Simulation summary

Calculations on an O atom (bonded to 4 In; 3.27 Å from the defect) at an O vacancy holding one H (charge +1; as H on metal; the missing O was bonded to 3 In; nearest metals In at 1.9 Å, In at 2.0 Å, In at 2.9 Å, In at 3.6 Å and In at 3.7 Å) in amorphous form of In2O3 with HSE06 on r2SCAN geometries (remark: such values missed their lab check; a learned potential made the glass; the sign means little, as η is near 1) yield a quadrupole coupling C_Q of ¹⁷O of -1.93 MHz.

With r2SCAN+rVV10//rev-vdW-DF2, we obtain for atomic Si adsorbed on Si/Ti-terminated C54-TiSi2(131) (axes a < b < c) (remark: the same calculation in rev-vdW-DF2 missed its lab check) a formation energy (against SiH4(g) and H2(g)) of -0.80 eV.

With LAK, we obtain for La3B2N4 [Immm] (r2SCAN structure, axes a < b < c) a ballistic conductance per area (across the (001) plane) of 0.124 ×10¹⁵ S/m², a ballistic conductance per area (across the (100) plane) of 0.211 ×10¹⁵ S/m², a ballistic conductance per area (across the (010) plane) of 0.170 ×10¹⁵ S/m², a ballistic conductance per area (across the (110) plane) of 0.194 ×10¹⁵ S/m², a ballistic conductance per area (across the (101) plane) of 0.204 ×10¹⁵ S/m² and a ballistic conductance per area (across the (011) plane) of 0.160 ×10¹⁵ S/m².

Calculations on an In atom (bonded to 6 O; 3.95 Å from the defect) at an O vacancy holding one H (charge +1; as H on metal; the missing O was bonded to 3 Ga; nearest metals Ga at 1.8 Å, Ga at 2.2 Å, Ga at 2.3 Å, Ga at 2.8 Å and Ga at 3.4 Å) in amorphous In-Ga oxide (In:Ga = 1:5) with HSE06 on r2SCAN geometries (remark: such values missed their lab check, which had only other elements; a learned potential made the glass; the sign means little, as η is near 1) yield a quadrupole coupling C_Q of ¹¹⁵In of -136 MHz.

Calculations on gaseous PdOBr (name: bromooxopalladium) with r2SCAN-D4//ωB97X-D3(BJ) (remark: not checked against measurements; a ground state's spin is unsure) yield an adiabatic ionization energy of 10.13 eV.

With ωB97X-D3(BJ), we obtain for gaseous SiH2Cl2⁻ (doublet, anion of: dichlorosilane (DCS)) a zero-point energy of 0.492 eV, a lowest harmonic wavenumber of 156 cm-1 and a highest harmonic wavenumber of 2188 cm-1.

Calculations on CoGa3 [P42/mnm] (r2SCAN structure) with r2SCAN + spin-orbit coupling yield a mean Fermi velocity of 4.40 ×10⁵ m/s.

With DFT-HSE06, we obtain for a F atom occupying an O lattice site next to an O-on-N antisite in sinoite (disilicon dinitride oxide) (in its lowest form at each charge) (remark: not checked against measurements) a change in formation energy at a hydrostatic volume change of -1.5% (charge 0) of -38 meV, a change in formation energy at a hydrostatic volume change of +1.5% (charge 0) of 43 meV, a change in formation energy at -2% biaxial strain in the (001) plane (charge 0) of -173 meV, a change in formation energy at +2% biaxial strain in the (001) plane (charge 0) of 134 meV, a change in formation energy at -1% strain under uniaxial stress along [100] (charge 0) of -121 meV and a change in formation energy at +1% strain under uniaxial stress along [100] (charge 0) of 115 meV.